DFT results

Q: What does r2SCAN give for the Cd_In defect (site 3 of 3) in Sr2AuIn3 [Cm] (1 in 12)?
A: The DOS near E_F (about ±0.4 eV) is 0.434 states/eV per atom.

Task: estimate the HSE06 result for a neutral C interstitial in Zr2AuAg [P4/mmm] (32-atom cell).
Answer: DOS near E_F (about ±0.4 eV) 0.816 states/eV per atom

Task: estimate the LDA result for the neutral Vac_Se defect (site 2 of 2) in Bi3AsSe2 [C2/c] (36-atom cell).
Answer: DOS near E_F (about ±0.4 eV) 0.402 states/eV per atom

Task: estimate the r2SCAN+D3(BJ) result for the neutral Vac_Ba defect in BaMg2Ag4 [I4/mmm] (28-atom cell).
Answer: DOS near E_F (about ±0.4 eV) 0.342 states/eV per atom

Task: estimate the r2SCAN result for the neutral Vac_In defect (site 1 of 3) in Au4In3Sn2Sb [P3m1] (30-atom cell).
Answer: DOS near E_F (about ±0.4 eV) 0.379 states/eV per atom

Q: What does HISS give for TiTa2VSi8 [C2]?
A: The DOS near E_F (about ±0.4 eV) is 0.318 states/eV per atom.

Task: estimate the r2SCAN+rVV10 result for the Pb_Ag defect (10-fold site) in CaAg6Ga4 [P-6m2] (1 in 18).
Answer: DOS near E_F (about ±0.4 eV) 0.318 states/eV per atom

Q: What does revTPSS give for the Li_Ga defect in LaScGa2 [P4/mmm] (25% Li)?
A: The DOS near E_F (about ±0.4 eV) is 0.654 states/eV per atom.

Q: What does r2SCAN give for BaZnGa [Pnma]?
A: The DOS near E_F (about ±0.4 eV) is 0.643 states/eV per atom.

Task: estimate the PBEsol result for Ni substituting for Co in BaGd2CoO5 [Immm] (1 in 4).
Answer: DOS near E_F (about ±0.4 eV) 0.227 states/eV per atom, spin polarization around the Fermi energy -60.65 %, cell spin magnetic moment 63.62 Bohr magnetons and largest single-site spin moment (m_max) 6.840 Bohr magnetons

Task: estimate the LDA result for Ge3Bi2S6 [Cm].
Answer: DOS near E_F (about ±0.4 eV) 0.201 states/eV per atom

Q: What does r2SCAN give for the Zr_Sr defect (14-fold site) in Sr5As3 [P63/mcm] (1 in 30)?
A: The DOS near E_F (about ±0.4 eV) is 0.339 states/eV per atom.

Task: estimate the PBEsol result for the Tl_Al defect in CaZn4Al2 [I4/mmm] (1 in 8).
Answer: DOS near E_F (about ±0.4 eV) 0.379 states/eV per atom

Q: What does r2SCAN give for Sr4RhPt [C2/c]?
A: The DOS near E_F (about ±0.4 eV) is 0.453 states/eV per atom.

Task: estimate the PBEsol+SOC result for V2FeS4 [C2/m].
Answer: DOS near E_F (about ±0.4 eV) 0.864 states/eV per atom, largest single-site spin moment (m_max) 2.530 Bohr magnetons and magnitude of the largest atomic orbital magnetic moment 0.079 Bohr magnetons

Task: estimate the r2SCAN+rVV10 result for Mo2RhNi [P4/mmm].
Answer: DOS near E_F (about ±0.4 eV) 0.853 states/eV per atom